Calculated properties

Q: What does DFT (r2SCAN) give for SnGeN2 (Ima2) (-2.25% biaxial strain in the (001) plane, other dimensions held)?
A: The mean NN distance is 1.940 Å, the minimum first-shell coordination distance d_min of Ge is 1.824 Å and the first-shell Ge bond distance (max.) is 1.879 Å.